DFT results

Crystal  Space group  Functional  Remark  Energy of mixing from NbAs and TaAs in the I41md structure [meV/atom]
monoclinic Ta3NbAs4  #5  mBEEF  doubtful: it includes the strain energy of another functional's geometry  -1.514